Calculated properties

BaSrHf₂O₆ (space group P4/mmm) by vdW-DF => mean electron effective mass 0.47 m_e